Q: What does DFT-r2SCAN give for Al1 Ge3 Ni4 [Cm, no. 8]?
A: The shear elastic modulus is 72 GPa and the Young's modulus E is 187 GPa.